Calculated properties

| formula | space group | system | functional | result |
|---|---|---|---|---|
| RuAs2P2 | P21/c | - | r2SCAN+rVV10 | D_calc 6.12 g/cc; cohesive energy (E_coh) 4.34 eV atom⁻¹ |
| Ca2Mn4As3P | P-3m1 | - | r2SCAN+rVV10 | enthalpy of formation -0.93 eV atom⁻¹ |
| SrYSn6 | P4/mmm | - | DFT (PBE) | magnetic moment 0.00 μB per atom |
| Li2Ti3S6 | R-3 | - | r2SCAN+rVV10 | width of the transparency window above the lowest plasmon 0.00 eV; photon-energy span of the hyperbolic band 0.43 eV; C* (CIE L*C*h) 20; L* value 63; CIELAB red–green component 0.00; colour coordinate b* 20 |
| ScBi (scandium monobismuthide) | P63/mmc | - | phonons alone in PBEsol, at 300 K | electronic mean free path ℓ at T = 300 K 21.2 nm |
| Na3TaO4 | I-43m | - | DFT (r2SCAN) | ε_∞ 3.05; minimum optical phonon frequency at q = 0 90 cm^-1; highest phonon frequency at Γ with the non-analytical term correction 792 cm^-1 |
| Li7NiMo2O10 | P-1 | - | DFT (r2SCAN) | enthalpy of formation -2.17 eV atom⁻¹ |
| ScReC2 | R3m | - | DFT (r2SCAN) | magnetic moment 0.00 μB per atom |
| LaInI4 | C2/m | - | phonons at Γ and the response to a field (r2SCAN+rVV10) | static dielectric constant ε_s (AMSET input) 10.4; effective polar-optical-phonon (POP) energy 14 meV |
| ZrV2H3 | R-3m | compare: mixture | RPBE against the same mixture | RPBE energy relative to the mixture of competing phases 55 meV per atom |
| TlAlTe2 | I-42d | wavelength: 1550 | at 1550 nm, r2SCAN carried to HSE06's gap by Miller's rule | maximum phase-matched effective nonlinear coefficient at 1550 nm 23.49 pm/V; NLO FOM d²/n³ (phase-matched, 1550 nm) 23.399 pm²/V²; powder d_eff (λ = 1550 nm) 23.09 pm/V; maximum SHG coefficient d for all-parallel polarizations at 1550 nm 31.55 pm/V |
| NaBa4Zn2Ga3Bi | P-6m2 | - | DFT (r2SCAN) | cell volume per atom 30.1 A^3/atom |
| TiMoB | Cmcm | - | isotropic Eliashberg theory in PBEsol | isotropic Eliashberg T_c 0.0 K |
| PrNi2Pt3 | P6/mmm | - | r2SCAN, quasi-harmonic to first order | average linear CTE at 300 K (r2SCAN) 8.9 ppm/K; r²SCAN mean coefficient of linear thermal expansion (CLTE) between 300 and 1000 K 9.4 ppm/K; Grüneisen γ (300 K, r²SCAN) 2.03; isochoric temperature derivative of pressure at 300 K from r2SCAN 4.93 MPa/K |
| tetragonal potassium azide | I4/mcm | temperature: 300, bands: hse06, carriers: holes, doping: 19 | phonons at Γ and the response to a field (r2SCAN) | static dielectric constant ε_s (AMSET input) 5.2; effective polar-optical-phonon (POP) energy 27 meV |
| NaAlSe2 | Pna21 | - | DD-r2SCANH with spin-orbit coupling | calculated band-gap energy 4.66 eV |